r²SCAN on HSE06 geometries gives Ta$_{\mathrm{i}}$ in β-Si$_{3}$N$_{4}$ [P6$_{3}$/m] (charge +3, spin 1, about S6 symmetry, nucleus: N with 3 Si at 1.78 to 1.80 Å and 1 Ta at 2.34 Å, 2.34 Å from the atom with the most spin, mean of 6 alike) (remark: in a test radical the isotropic part was over 25% off the all-electron value) an isotropic part of the nitrogen-14 hyperfine tensor of 0.06 MHz and an axial part b of the ¹⁴N hyperfine interaction (A∥ = a$_{iso}$ + 2b) of -0.28 MHz.